Computed values

Calculations on the half-Heusler NbFeSb(100)/3R-CuCrO2(1-102) interface with r2SCAN+rVV10 yield a closest atomic contact across the interface of 1.93 angstrom and an interface dipole of -0.269 eV.

Calculations on the A15 Cr3Si(111)/trigonal ZrS2(0001) interface with r2SCAN+rVV10 yield a closest atomic contact across the interface of 2.25 angstrom and an interface dipole of -1.25 eV.

With r2SCAN+rVV10 with HSE06 band edges, we obtain for rhombohedral Sb2TeSe2(0001) on cubic spinel ZnAl2S4(111) a valence band lineup (film measured from the substrate) of 0.332 eV and a conduction band lineup (film measured from the substrate) of -2.58 eV.

With r2SCAN+rVV10 with HSE06 band edges, we obtain for cubic Y2O3(110) on orthorhombic GeAsSe(001) a valence band lineup (film measured from the substrate) of -0.290 eV and a conduction band lineup (film measured from the substrate) of 3.11 eV.

With r2SCAN+rVV10, we obtain for the orthorhombic SrCO3(101)/cubic C(100) interface a W_sep of 0.192 J m⁻², a closest atomic contact across the interface of 1.49 angstrom and an interface dipole of -2.33 eV.

Calculations on the tetragonal Nb4O5(100)/face-centered cubic Rh(110) interface with r2SCAN+rVV10 yield a W_sep of 4.65 J m⁻², a closest atomic contact across the interface of 2.13 angstrom and a ΔΦ (film relative to the substrate) of -0.211 eV.

Calculations on the face-centered cubic Al(111)/cubic Nb3Ge(111) interface with r2SCAN+rVV10 yield a W_sep of 3.29 J m⁻², a closest atomic contact across the interface of 2.74 angstrom and a ΔΦ (film relative to the substrate) of 0.375 eV.

Calculations on the monoclinic Mg3P2O8(011)/hexagonal ZnO(11-20) interface with r2SCAN+rVV10 yield a W_sep of 0.776 J m⁻², a closest atomic contact across the interface of 2.00 angstrom and an interface dipole of 0.604 eV.

Calculations on the α-Tl(10-10)/tetragonal Sr3Ti2O7(001) interface with r2SCAN+rVV10 yield a closest atomic contact across the interface of 2.61 angstrom and an interface dipole of 1.55 eV.

With r2SCAN+rVV10, we obtain for the rhombohedral HgIn(01-12)/rhombohedral MgCO3(10-14) interface a closest atomic contact across the interface of 2.81 angstrom and an interface dipole of 0.279 eV.

With r2SCAN+rVV10, we obtain for the tetragonal MnAl(001)/cubic TaIr3(100) interface a W_sep of 6.63 J m⁻², a closest atomic contact across the interface of 2.59 angstrom and a ΔΦ (film relative to the substrate) of -0.659 eV.

With r2SCAN+rVV10 with HSE06 band edges, we obtain for monoclinic AlWO4(20-1) on tetragonal CuGaSe2(101) a valence band lineup (film measured from the substrate) of -1.40 eV and a conduction band lineup (film measured from the substrate) of -0.435 eV.

With r2SCAN+rVV10, we obtain for the hexagonal InN(10-10)/hexagonal BN(0001) interface a W_sep of 0.496 J m⁻², a closest atomic contact across the interface of 1.64 angstrom and an interface dipole of 0.218 eV.

With r2SCAN+rVV10, we obtain for the double perovskite Ca3WO6(010)/cubic K2Se(110) interface a W_sep of 1.14 J m⁻², a closest atomic contact across the interface of 2.46 angstrom and an interface dipole of 2.12 eV.

Calculations on the orthorhombic Pb2OClF(001)/cubic PbS(100) interface, fit 2 with r2SCAN+rVV10 yield a W_sep of 0.394 J m⁻², a closest atomic contact across the interface of 2.47 angstrom and an interface dipole of 0.341 eV.

With r2SCAN+rVV10, we obtain for the cubic TiN(100)/trigonal Te(10-10) interface (remark: this method failed a lab check: work of separation) a W_sep of 0.788 J m⁻².

Calculations on PtSe2 on MoTe2 with r2SCAN+rVV10 with HSE06 band edges yield a conduction band lineup (top layer measured from the bottom layer) of -0.271 eV.

Calculations on rhombohedral RbErO2(0001) on cubic InP(100), fit 2 with r2SCAN+rVV10 with HSE06 band edges (remark: 4f levels left out) yield a valence band lineup (film measured from the substrate) of 0.774 eV and a conduction band lineup (film measured from the substrate) of 4.48 eV.

Calculations on the rhombohedral YOF(0001)/cubic BP(100) interface, fit 4 with r2SCAN+rVV10 yield a closest atomic contact across the interface of 2.88 angstrom.

With r2SCAN+rVV10, we obtain for the Ta(110)/ML PdSe2 contact (remark: the sheet didn't stay whole) a W_ad (unrelaxed) of 5.56 J m⁻², a vertical distance between the monolayer and the surface of 2.04 angstrom, a work function Φ of the contact of 4.99 eV and a vacuum level shift on adding the 2D layer of 0.309 eV.

Calculations on a film of amorphous La0.7Si0.3O1.65 on GaN with r2SCAN with hybrid band edges (remark: a learned potential made the glass; this method failed a lab check: barrier for electrons) yield an electron injection barrier of 2.49 eV.

With r2SCAN+rVV10 with HSE06 band edges, we obtain for cubic MgSe(100) on cubic PbSe(100) a valence band lineup (film measured from the substrate) of -1.09 eV and a conduction band lineup (film measured from the substrate) of 1.14 eV.

Calculations on the junction between AlSb and AlSb0.75As0.25 on a (001) InP0.75Sb0.25 substrate with HSE06+SOC yield a conduction band lineup (second layer measured from the first layer) of -0.0784 eV, a valence band lineup (first layer measured from the second layer) of 0.190 eV, a calculated band gap of the first layer of 1.35 eV and a calculated band gap of the second layer of 1.47 eV.

Calculations on the hexagonal WSe2(0001)/rhombohedral double perovskite Ba2BiSbO6(11-20) interface with r2SCAN+rVV10 yield a W_sep of 0.348 J m⁻², a closest atomic contact across the interface of 2.96 angstrom and an interface dipole of 0.0555 eV.

With r2SCAN meta-GGA, we obtain for orthorhombic CaHfO3 an average volume per atom of 13 Å3/atom.

Calculations on tetragonal Ba3In2O6(001) on trigonal BaMg2P2(10-11) with r2SCAN+rVV10 with HSE06 band edges yield a valence band lineup (film measured from the substrate) of -1.64 eV and a conduction band lineup (film measured from the substrate) of -1.28 eV.

With r2SCAN+rVV10 with HSE06 band edges, we obtain for tetragonal Ba2Nb5O9(001)/SnSe(010) (Cmcm) (remark: this method failed a lab check: a barrier's change between two metals on one substrate) an electron injection barrier of -0.319 eV and a hole injection barrier of 0.809 eV.

Calculations on cubic ScN(100) on tetragonal ZnF2(100) with r2SCAN+rVV10 with HSE06 band edges yield a valence band lineup (film measured from the substrate) of 5.25 eV and a conduction band lineup (film measured from the substrate) of 0.0182 eV.

Calculations on the body-centered cubic Mo(111)/trigonal Nd2O2S(0001) interface with r2SCAN+rVV10 yield a closest atomic contact across the interface of 2.01 angstrom and an interface dipole of 1.36 eV.

With r2SCAN+rVV10, we obtain for Fm-3m Au(111) on Pnma Ba3GeO(010) (remark: this method failed a lab check: work of separation) a W_sep of 1.20 J m⁻².

Calculations on the body-centered cubic Na(110)/monoclinic Nb6C5(110) interface, fit 4 with r2SCAN+rVV10 yield a W_sep of 1.46 J m⁻², a closest atomic contact across the interface of 2.43 angstrom and a ΔΦ (film relative to the substrate) of -0.404 eV.

Calculations on the hexagonal WN(0001)/orthorhombic PbO(100) interface with r2SCAN+rVV10 yield a closest atomic contact across the interface of 2.80 angstrom and an interface dipole of 2.28 eV.